Calculated properties

monoclinic Mn2GeBr6 [C2/m] by r2SCAN+rVV10 -> lattice constant a 16.83 Å, lattice constant b 3.882 Å, lattice constant c 7.760 Å